According to r2SCAN, Mn3Ge2 [R-3m] (remark: doubtful) has an energy of formation of -0.1 eV/atom. According to SCAN+rVV10, InGa4AlAs6 [P3] (remark: doubtful: it includes the strain energy of another functional's geometry) has an energy of formation of -0.4 eV/atom.